Calculated properties

The V_C-N_C associate in zinc-blende SiC (in its lowest form at each charge) was studied in DD-r2SCAN (remark: not checked against measurements), where its lowest principal value of the elastic dipole tensor for q = -1, EF = E_VBM (positive = expansive) equals -27.1 eV, its P2 (principal elastic dipole components ordered P1 ≤ P2 ≤ P3, positive = expansive), q = -1, EF = E_VBM equals 5.5 eV and its P1 in the -1 charge state for EF = Ev (elastic dipole principal values ordered P1 ≥ P2 ≥ P3, positive for dilatation of the crystal) equals 15.6 eV. The Si_Hf-Si_Hf associate in Hf1 O2 [Pca21] (in its lowest form at each charge) was studied in HSE06 (remark: not checked against measurements), where its lowest principal value of the elastic dipole tensor for q = -2, EF = E_VBM (positive = expansive) equals 11.3 eV, its P2 (principal elastic dipole components ordered P1 ≤ P2 ≤ P3, positive = expansive), q = -2, EF = E_VBM equals 14.7 eV and its P1 in the -2 charge state for EF = Ev (elastic dipole principal values ordered P1 ≥ P2 ≥ P3, positive for dilatation of the crystal) equals 16.6 eV. A vacancy of Ca next to a vacancy of F in CaF2 [Fm-3m] (in its lowest form at each charge) was studied in HSE06 (remark: the supercell may bias an open shell's anisotropy; not checked against measurements), where its lowest principal value of the elastic dipole tensor for q = -2, EF = E_VBM (positive = expansive) equals 9.5 eV, its P2 (principal elastic dipole components ordered P1 ≤ P2 ≤ P3, positive = expansive), q = -2, EF = E_VBM equals 10.1 eV and its P1 in the -2 charge state for EF = Ev (elastic dipole principal values ordered P1 ≥ P2 ≥ P3, positive for dilatation of the crystal) equals 10.1 eV. The Bi_La defect in hexagonal La2O3 (in its lowest form at each charge) was studied in r2SCAN (remark: not checked against measurements), where its P_min (q = 0), lowest principal value of the elastic dipole tensor Pij (P > 0 for expansion) equals -0.6 eV, its intermediate eigenvalue of the elastic dipole tensor in charge state 0 (positive for lattice expansion) equals -0.6 eV and its largest eigenvalue of the defect force-dipole tensor at charge 0 (positive when the defect expands the lattice) equals 0.1 eV. Within r2SCAN, the O_i-N_i associate in Si (in its lowest form at each charge) is found to have a lowest principal value of the elastic dipole tensor for q = -1, EF = E_VBM (positive = expansive) of -3.1 eV, a P2 (principal elastic dipole components ordered P1 ≤ P2 ≤ P3, positive = expansive), q = -1, EF = E_VBM of 3.8 eV and a P1 in the -1 charge state for EF = Ev (elastic dipole principal values ordered P1 ≥ P2 ≥ P3, positive for dilatation of the crystal) of 20.4 eV. Within r2SCAN, the Ir_Al defect in α-Al2O3 [R-3c] (in its lowest form at each charge) (remark: not checked against measurements) is found to have a P_min (q = 0), lowest principal value of the elastic dipole tensor Pij (P > 0 for expansion) of 10.5 eV, an intermediate eigenvalue of the elastic dipole tensor in charge state 0 (positive for lattice expansion) of 11.6 eV and a largest eigenvalue of the defect force-dipole tensor at charge 0 (positive when the defect expands the lattice) of 11.6 eV. Within r2SCAN, the Zn_Ga defect in Ga1 N1 (in its lowest form at each charge) (remark: not checked against measurements) is found to have a lowest principal value of the elastic dipole tensor for q = -1, EF = E_VBM (positive = expansive) of 1.0 eV, a P2 (principal elastic dipole components ordered P1 ≤ P2 ≤ P3, positive = expansive), q = -1, EF = E_VBM of 1.0 eV and a P1 in the -1 charge state for EF = Ev (elastic dipole principal values ordered P1 ≥ P2 ≥ P3, positive for dilatation of the crystal) of 4.0 eV. Within DD-r2SCAN, Hg on Al's site in wurtzite AlN [P63mc] (in its lowest form at each charge) (remark: not checked against measurements) is found to have a lowest principal value of the elastic dipole tensor for q = -1, EF = E_VBM (positive = expansive) of 11.1 eV, a P2 (principal elastic dipole components ordered P1 ≤ P2 ≤ P3, positive = expansive), q = -1, EF = E_VBM of 18.9 eV and a P1 in the -1 charge state for EF = Ev (elastic dipole principal values ordered P1 ≥ P2 ≥ P3, positive for dilatation of the crystal) of 18.9 eV. The Pd_Zr defect in baddeleyite (ZrO2) (in its lowest form at each charge) was studied in HSE06 (remark: not checked against measurements), where its lowest principal value of the elastic dipole tensor for q = -2, EF = E_VBM (positive = expansive) equals -2.1 eV, its P2 (principal elastic dipole components ordered P1 ≤ P2 ≤ P3, positive = expansive), q = -2, EF = E_VBM equals 8.0 eV and its P1 in the -2 charge state for EF = Ev (elastic dipole principal values ordered P1 ≥ P2 ≥ P3, positive for dilatation of the crystal) equals 13.1 eV. The Ti_Si defect in beta-Si3N4 [P63/m] (in its lowest form at each charge) was studied in r2SCAN (remark: not checked against measurements), where its P_min (q = 0), lowest principal value of the elastic dipole tensor Pij (P > 0 for expansion) equals 7.9 eV, its intermediate eigenvalue of the elastic dipole tensor in charge state 0 (positive for lattice expansion) equals 12.0 eV and its largest eigenvalue of the defect force-dipole tensor at charge 0 (positive when the defect expands the lattice) equals 14.5 eV. Li on Zn's site next to Sn on Ga's site in InGaZnO4 [P2/m] (with its cations ordered, in its lowest form at each charge) was studied in DD-r2SCAN (remark: the supercell may bias an open shell's anisotropy; not checked against measurements), where its lowest principal value of the elastic dipole tensor for q = +1, EF = E_VBM (positive = expansive) equals 8.0 eV, its P2 (principal elastic dipole components ordered P1 ≤ P2 ≤ P3, positive = expansive), q = +1, EF = E_VBM equals 8.4 eV and its P1 in the +1 charge state for EF = Ev (elastic dipole principal values ordered P1 ≥ P2 ≥ P3, positive for dilatation of the crystal) equals 11.8 eV. Within r2SCAN, the V_Ga-Be_Ga associate in monoclinic Ga2O3 (in the lowest form on its migration path) (remark: the pair may not be bound; a rival form or path lies close; not checked against measurements) is found to have a lowest principal value of the elastic dipole tensor for q = -4, EF = E_VBM (positive = expansive) of -5.5 eV, a P2 (principal elastic dipole components ordered P1 ≤ P2 ≤ P3, positive = expansive), q = -4, EF = E_VBM of -2.7 eV and a P1 in the -4 charge state for EF = Ev (elastic dipole principal values ordered P1 ≥ P2 ≥ P3, positive for dilatation of the crystal) of 1.2 eV. The As_C-Al_C associate in C [Fd-3m] (in its lowest form at each charge) was studied in DD-r2SCAN (remark: the pair may not be bound), where its lowest principal value of the elastic dipole tensor for q = +1, EF = E_VBM (positive = expansive) equals 30.7 eV, its P2 (principal elastic dipole components ordered P1 ≤ P2 ≤ P3, positive = expansive), q = +1, EF = E_VBM equals 66.7 eV and its P1 in the +1 charge state for EF = Ev (elastic dipole principal values ordered P1 ≥ P2 ≥ P3, positive for dilatation of the crystal) equals 66.7 eV. Within HSE06, the H_i-B_Ge associate in zinc-blende Si0.5Ge0.5 [F-43m] (an ordered alloy, in its lowest form at each charge) (remark: the pair may not be bound; not checked against measurements) is found to have a lowest principal value of the elastic dipole tensor for q = -2, EF = E_VBM (positive = expansive) of -11.3 eV, a P2 (principal elastic dipole components ordered P1 ≤ P2 ≤ P3, positive = expansive), q = -2, EF = E_VBM of -10.4 eV and a P1 in the -2 charge state for EF = Ev (elastic dipole principal values ordered P1 ≥ P2 ≥ P3, positive for dilatation of the crystal) of -9.8 eV. Within r2SCAN, the H_i defect in quartz (SiO2) [P3221] (in its lowest form at each charge) (remark: not checked against measurements) is found to have a lowest principal value of the elastic dipole tensor for q = +1, EF = E_VBM (positive = expansive) of -1.5 eV, a P2 (principal elastic dipole components ordered P1 ≤ P2 ≤ P3, positive = expansive), q = +1, EF = E_VBM of 0.2 eV and a P1 in the +1 charge state for EF = Ev (elastic dipole principal values ordered P1 ≥ P2 ≥ P3, positive for dilatation of the crystal) of 0.7 eV. Sr on Hf's site in HfZrO4 [Pc] (an ordered alloy, in its lowest form at each charge) was studied in r2SCAN (remark: not checked against measurements), where its lowest principal value of the elastic dipole tensor for q = -2, EF = E_VBM (positive = expansive) equals 14.4 eV, its P2 (principal elastic dipole components ordered P1 ≤ P2 ≤ P3, positive = expansive), q = -2, EF = E_VBM equals 20.9 eV and its P1 in the -2 charge state for EF = Ev (elastic dipole principal values ordered P1 ≥ P2 ≥ P3, positive for dilatation of the crystal) equals 26.5 eV.